First-principles data

Within harmonic transition-state theory on optB88-vdW//rev-vdW-DF2, the SiH₃Cl* → SiH₃* + Cl* step on Co/Si-terminated CoSi(100) carrying 2.6 preadsorbed acetylacetonate (acac) ligands per nm² (1.56 nm² cell, acac: acetylacetonate) (remark: the same calculation in rev-vdW-DF2 missed its lab check on clean surfaces' barriers; the barrier may be too high, as the path starts above the reactants' lowest state) is found to have a log10 of the forward rate constant in s⁻¹ (200 °C) of 5.7, a log10 of the forward rate constant in s⁻¹ (300 °C) of 6.9, a log10 of the forward rate constant in s⁻¹ (400 °C) of 7.8, a log10 of the backward rate constant in s⁻¹ (300 °C, per site at unit coverages) of 7.3 and a log10 of the reaction probability per collision from the gas (300 °C, if the layer doesn't block it) of -5.1.
Within harmonic transition-state theory on optB88-vdW//rev-vdW-DF2, the reaction Ti(N(CH3)2)2Cl2* → Ti(N(CH3)2)Cl2* + N(CH3)2* on Si-terminated C54-TiSi2(111) precovered with 5.1 I per nm² (1.36 nm² cell) (remark: the same calculation in rev-vdW-DF2 missed its lab check on clean surfaces' barriers; the surface itself rearranges; only an estimate, as no saddle converged; may be too fast, as any rise to the separated fragments isn't counted) is found to have a log10 of the forward rate constant in s⁻¹ (200 °C) of 1.1, a log10 of the forward rate constant in s⁻¹ (300 °C) of 2.8 and a log10 of the forward rate constant in s⁻¹ (400 °C) of 4.0.
adsorbed cyclo[C(CH₂CH₃)(SiH₃)CHCHCHCH] → adsorbed ethylcyclopentadienyl + adsorbed SiH₃ on NiSi(010), Ni/Si-terminated, axes b < a < c was studied in harmonic transition-state theory on RPBE//rev-vdW-DF2, where its log10 of the forward rate constant in s⁻¹ (200 °C) equals 1.8, its log10 of the forward rate constant in s⁻¹ (300 °C) equals 3.9, its log10 of the forward rate constant in s⁻¹ (400 °C) equals 5.4 and its log10 of the reaction probability per collision from the gas (300 °C) equals -8.5.
Within harmonic transition-state theory on optB88-vdW//rev-vdW-DF2, the reaction Rh(CH2CHCH2)(CO)2* → Rh(CH2CHCH2)(CO)* + CO* on Si-terminated MnP-type RhSi(011) (axes b < a < c) precovered with 12.6 H per nm² (1.58 nm² cell) (remark: the same calculation in rev-vdW-DF2 missed its lab check on clean surfaces' barriers; the layer rearranges into a higher form than its reference, and a lower one may exist; the surface itself rearranges; no saddle was found on the path; may be too fast, as any rise to the separated fragments isn't counted) is found to have a log10 of the forward rate constant in s⁻¹ (200 °C) of 2.7, a log10 of the forward rate constant in s⁻¹ (300 °C) of 4.7 and a log10 of the forward rate constant in s⁻¹ (400 °C) of 6.0.
Al(C₂H₅)₃* dissociation to Al(C₂H₅)₂* and C₂H₅* on the Al-terminated RuAl(100) surface at a precoverage of 5.6 Cl nm⁻² (1.07 nm² cell) was studied in harmonic transition-state theory on optB88-vdW//rev-vdW-DF2 (remark: the same calculation in rev-vdW-DF2 missed its lab check on clean surfaces' barriers; the search may have missed a lower arrangement of the layer; may be too fast, as any rise to the separated fragments isn't counted), where its log10 of the forward rate constant in s⁻¹ (200 °C) equals 10.5, its log10 of the forward rate constant in s⁻¹ (300 °C) equals 11.0 and its log10 of the forward rate constant in s⁻¹ (400 °C) equals 11.4.
Within harmonic transition-state theory on RPBE//rev-vdW-DF2, the reaction O2* → 2 O* on Ru(10-15) precovered with 0.6 cymene per nm² (1.69 nm² cell, cymene: p-cymene) (remark: an adsorbed state may be short-lived; it may split as it lands; the search may have missed a lower arrangement of the layer) is found to have a log10 of the forward rate constant in s⁻¹ (200 °C) of 11.1, a log10 of the forward rate constant in s⁻¹ (300 °C) of 11.4 and a log10 of the forward rate constant in s⁻¹ (400 °C) of 11.7.
the reaction TiF₄* + H* → TiF₃* + HF* on Al-terminated Al₃Ti(110) precovered with 17.1 H per nm² (1.4 nm² cell) was studied in harmonic transition-state theory on r2SCAN+rVV10//rev-vdW-DF2 (remark: the same calculation in rev-vdW-DF2 missed its lab check on clean surfaces' barriers; the layer rearranges into a higher form than its reference, and a lower one may exist; the search may have missed a lower arrangement of the layer; the barrier may be too low, as DFT didn't follow the whole path; a lower path may have been missed; a lower minimum lies just before the saddle; only an estimate, as no saddle converged; may be too fast, as any rise to the separated fragments isn't counted), where its log10 of the forward rate constant in s⁻¹ (200 °C, per site at unit coverages) equals -5.1, its log10 of the forward rate constant in s⁻¹ (300 °C, per site at unit coverages) equals -2.0 and its log10 of the forward rate constant in s⁻¹ (400 °C, per site at unit coverages) equals 0.2.
Within harmonic transition-state theory on r2SCAN+rVV10//rev-vdW-DF2, the surface reaction MoO₂(CH₃)I(ads) + H(ads) → MoO₂I(ads) + CH₄(ads) on Mo(111) (remark: the same calculation in rev-vdW-DF2 missed its lab check on barriers) is found to have a log10 of the forward rate constant in s⁻¹ (200 °C, per site at unit coverages) of 1.9, a log10 of the forward rate constant in s⁻¹ (300 °C, per site at unit coverages) of 4.0 and a log10 of the forward rate constant in s⁻¹ (400 °C, per site at unit coverages) of 5.5.
the reaction CH3CC* → CH2CC* + H* on Al-terminated Ni2Al3(10-11) was studied in harmonic transition-state theory on r2SCAN+rVV10//rev-vdW-DF2 (remark: the same calculation in rev-vdW-DF2 missed its lab check on barriers), where its log10 of the forward rate constant in s⁻¹ (200 °C) equals 1.0, its log10 of the forward rate constant in s⁻¹ (300 °C) equals 3.1, its log10 of the forward rate constant in s⁻¹ (400 °C) equals 4.5 and its log10 of the backward rate constant in s⁻¹ (300 °C, per site at unit coverages) equals 1.6.
the dissociation of adsorbed HCOOH into adsorbed HCO and adsorbed OH on Ir(111) bearing 3.1 acetylacetonate ligands per nm² (1.61 nm² cell, acac: acetylacetonate) was studied in harmonic transition-state theory on optB88-vdW//rev-vdW-DF2 (remark: the same calculation in rev-vdW-DF2 missed its lab check on clean surfaces' barriers; the layer rearranges into a lower form than its reference; the layer has a lower arrangement that the search missed; counts from the reactant's rearranged layer; the top may be too high, as its layer is in a higher form than the reactant's; the search may have missed a lower arrangement of the layer), where its log10 of the forward rate constant in s⁻¹ (200 °C) equals 0.5, its log10 of the forward rate constant in s⁻¹ (300 °C) equals 2.3 and its log10 of the forward rate constant in s⁻¹ (400 °C) equals 3.5.
the reaction WF6* → WF5* + F* on Si-terminated tetragonal WSi2(112) precovered with 14.5 F per nm² (1.24 nm² cell) was studied in harmonic transition-state theory on RPBE//rev-vdW-DF2 (remark: the surface itself rearranges; the layer rearranges into a lower form than its reference; the barrier may be too high, as the path starts above the reactants' lowest state; counts from the reactant's rearranged layer; the top may be too high, as its layer is in a higher form than the reactant's; may include a further rebuilding of the surface; no saddle, and the path may rise further; may be too fast, as any rise to the separated fragments isn't counted; the reactant is unbound in this method, so this means little), where its log10 of the forward rate constant in s⁻¹ (200 °C) equals 1.6, its log10 of the forward rate constant in s⁻¹ (300 °C) equals 3.6 and its log10 of the forward rate constant in s⁻¹ (400 °C) equals 5.1.
the reaction Al(CH3CH(CH2)CH3)I* → Al(CH3CH(CH2)CH3)* + I* on Al/Cu-terminated θ-CuAl2(101) was studied in harmonic transition-state theory on r2SCAN+rVV10//rev-vdW-DF2 (remark: the same calculation in rev-vdW-DF2 missed its lab check on barriers), where its log10 of the forward rate constant in s⁻¹ (200 °C) equals 10.5, its log10 of the forward rate constant in s⁻¹ (300 °C) equals 10.8, its log10 of the forward rate constant in s⁻¹ (400 °C) equals 11.1 and its log10 of the backward rate constant in s⁻¹ (300 °C, per site at unit coverages) equals 8.6.
CH₃CH₂I* → CH₂CH₂I* + H* on Rh(111) precovered with 3.0 PF₃/nm² (1.01 nm² cell) was studied in harmonic transition-state theory on optB88-vdW//rev-vdW-DF2 (remark: the same calculation in rev-vdW-DF2 missed its lab check on clean surfaces' barriers; further bonds break past the saddle), where its log10 of the forward rate constant in s⁻¹ (200 °C) equals 3.0, its log10 of the forward rate constant in s⁻¹ (300 °C) equals 4.6 and its log10 of the forward rate constant in s⁻¹ (400 °C) equals 5.8.
the reaction Al(CH3)2Cl* → Al(CH3)2* + Cl* on Al/Sc-terminated Al3Sc(111) precovered with 7.7 Br per nm² (1.16 nm² cell) was studied in harmonic transition-state theory on rev-vdW-DF2 (remark: this method missed its lab check on clean surfaces' barriers; the saddle has no imaginary mode on a rigid slab; the saddle is mainly another motion than the bond's breaking; may be too fast, as any rise to the separated fragments isn't counted), where its log10 of the forward rate constant in s⁻¹ (200 °C) equals -0.2, its log10 of the forward rate constant in s⁻¹ (300 °C) equals 1.7 and its log10 of the forward rate constant in s⁻¹ (400 °C) equals 3.0.
Within harmonic transition-state theory on RPBE//rev-vdW-DF2, the decomposition of surface-bound IrCl(CO)₃ to surface-bound Ir(CO)₃ and Cl on Si-terminated IrSi(011) (b < a < c) bearing an H precoverage of 10.2 per nm² (1.57 nm² cell) (remark: the layer rearranges into a higher form than its reference, and a lower one may exist; may be too fast, as any rise to the separated fragments isn't counted) is found to have a log10 of the forward rate constant in s⁻¹ (200 °C) of 2.8, a log10 of the forward rate constant in s⁻¹ (300 °C) of 4.2 and a log10 of the forward rate constant in s⁻¹ (400 °C) of 5.2.
the reaction Co(tmeda)* → Co* + tmeda* on Si-terminated CoSi2(111) precovered with 2.7 Co per nm² (1.12 nm² cell, tmeda: tetramethylethylenediamine) was studied in harmonic transition-state theory on optB88-vdW//rev-vdW-DF2 (remark: the same calculation in rev-vdW-DF2 missed its lab check on clean surfaces' barriers; the barrier may be far too high, as the path may not begin at the reactant's lowest pose; the barrier may be far too high, as the top wasn't joined to the reactant; no saddle, as the path falls straight to the products), where its log10 of the forward rate constant in s⁻¹ (200 °C) equals 3.5, its log10 of the forward rate constant in s⁻¹ (300 °C) equals 5.2, its log10 of the forward rate constant in s⁻¹ (400 °C) equals 6.4 and its log10 of the backward rate constant in s⁻¹ (300 °C, per site at unit coverages) equals 5.6.
Within harmonic transition-state theory on optB88-vdW//rev-vdW-DF2, the reaction ZrCpCl3* + H* → ZrCpCl2* + HCl* on Si-terminated ZrSi2(021) (axes c < a < b) (remark: the same calculation in rev-vdW-DF2 missed its lab check on barriers; the barrier may be too low, as DFT didn't follow the whole path) is found to have a log10 of the forward rate constant in s⁻¹ (200 °C, per site at unit coverages) of -7.1, a log10 of the forward rate constant in s⁻¹ (300 °C, per site at unit coverages) of -3.5, a log10 of the forward rate constant in s⁻¹ (400 °C, per site at unit coverages) of -1.0 and a log10 of the backward rate constant in s⁻¹ (300 °C, per site at unit coverages) of 5.4.
Within harmonic transition-state theory on r2SCAN+rVV10//rev-vdW-DF2, the reaction AlH3(N(CH3)3)* → AlH2(N(CH3)3)* + H* on Al/Ni-terminated NiAl(110) precovered with 0.6 iPr-amd per nm² (1.64 nm² cell, iPr-amd: N,N'-diisopropylacetamidinate) (remark: the same calculation in rev-vdW-DF2 missed its lab check on clean surfaces' barriers; may be too fast, as any rise to the separated fragments isn't counted) is found to have a log10 of the forward rate constant in s⁻¹ (200 °C) of 12.7, a log10 of the forward rate constant in s⁻¹ (300 °C) of 12.8, a log10 of the forward rate constant in s⁻¹ (400 °C) of 12.8 and a log10 of the reaction probability per collision from the gas (300 °C, if the layer doesn't block it) of 0.0.
Within harmonic transition-state theory on optB88-vdW//rev-vdW-DF2, SiBr₂I₂* → SiBrI₂* + Br* on Si-terminated HfSi(210) (b < c < a) (remark: the same calculation in rev-vdW-DF2 missed its lab check on barriers; an adsorbate has partly split; it probably has a faster way to split) is found to have a log10 of the forward rate constant in s⁻¹ (200 °C) of 10.2, a log10 of the forward rate constant in s⁻¹ (300 °C) of 10.6 and a log10 of the forward rate constant in s⁻¹ (400 °C) of 10.8.
the elementary step *SiH₃N(CH₃)₂ → *SiH₂N(CH₃)₂ + *H over Sc/Si-terminated ScSi(010) (lattice parameters ordered c < a < b) was studied in harmonic transition-state theory on rev-vdW-DF2 (remark: this method missed its lab check on barriers; no saddle, as the path falls straight to the products), where its log10 of the forward rate constant in s⁻¹ (200 °C) equals 12.5, its log10 of the forward rate constant in s⁻¹ (300 °C) equals 12.6, its log10 of the forward rate constant in s⁻¹ (400 °C) equals 12.7, its log10 of the backward rate constant in s⁻¹ (300 °C, per site at unit coverages) equals 9.8 and its log10 of the reaction probability per collision from the gas (300 °C) equals 0.0.
Si₂H₆* dissociating into SiH₃SiH₂* and H* on Ru/Si-terminated RuSi (CsCl type) (110) precovered with 2.1 trimethylenemethane per square nanometre (0.97 nm² cell, tmm: trimethylenemethane) was studied in harmonic transition-state theory on optB88-vdW//rev-vdW-DF2 (remark: the same calculation in rev-vdW-DF2 missed its lab check on clean surfaces' barriers; an adsorbate has partly split; it may split as it lands), where its log10 of the forward rate constant in s⁻¹ (200 °C) equals 8.1, its log10 of the forward rate constant in s⁻¹ (300 °C) equals 9.0 and its log10 of the forward rate constant in s⁻¹ (400 °C) equals 9.7.
the reaction MoCp2* → Mo(Cp)* + (Cp)* on Si-terminated hexagonal MoSi2(10-11) was studied in harmonic transition-state theory on rev-vdW-DF2 (remark: this method missed its lab check on barriers; the surface itself rearranges), where its log10 of the forward rate constant in s⁻¹ (200 °C) equals 1.4, its log10 of the forward rate constant in s⁻¹ (300 °C) equals 3.6 and its log10 of the forward rate constant in s⁻¹ (400 °C) equals 5.2.
Within harmonic transition-state theory on rev-vdW-DF2, surface reaction Al(C₂H₅)₂(CH₃O)* → Al(C₂H₅)₂* + CH₃O* over Al-terminated D0_23-ZrAl₃(110) (remark: this method missed its lab check on barriers; a reactant or product has no intact minimum) is found to have a log10 of the forward rate constant in s⁻¹ (200 °C) of 7.3, a log10 of the forward rate constant in s⁻¹ (300 °C) of 8.2, a log10 of the forward rate constant in s⁻¹ (400 °C) of 8.9 and a log10 of the reaction probability per collision from the gas (300 °C) of 0.0.
the SiH₂Cl–H bond-breaking step SiH₃Cl* → SiH₂Cl* + H* on Ni-terminated δ-Ni₂Si(100) (b < a < c) with 5.7 Cl nm⁻² preadsorbed (1.05 nm² cell) was studied in harmonic transition-state theory on optB88-vdW//rev-vdW-DF2 (remark: the same calculation in rev-vdW-DF2 missed its lab check on clean surfaces' barriers; the layer rearranges into a higher form than its reference, and a lower one may exist; the barrier may be too high, as the path starts above the reactants' lowest state), where its log10 of the forward rate constant in s⁻¹ (200 °C) equals 9.1, its log10 of the forward rate constant in s⁻¹ (300 °C) equals 9.8 and its log10 of the forward rate constant in s⁻¹ (400 °C) equals 10.3.